Task: estimate the r2SCAN result for Zr3In [P63/mmc].
Answer: near-Fermi-level density of states (DOS, window half-width ≈ 0.2 eV) 0.880 states/eV per atom

Q: What does r2SCAN give for the (110) surface of Ti4VPd3 [P4/mmm] (4.1 Å film) (remark: doubtful: the average over energy may be far from the value at the Fermi level itself, and can even change the other way)?
A: The near-Fermi-level density of states (DOS, window half-width ≈ 0.2 eV) is 1.141 states/eV per atom.

Q: What does r2SCAN+rVV10 give for YNi2Zn [Pmma]?
A: The near-Fermi-level density of states (DOS, window half-width ≈ 0.2 eV) is 0.674 states/eV per atom.

Task: estimate the PBEsol result for a (100) film of RhAs (about 11 Å thick, with Sb for the outermost As).
Answer: near-Fermi-level density of states (DOS, window half-width ≈ 0.2 eV) 0.627 states/eV per atom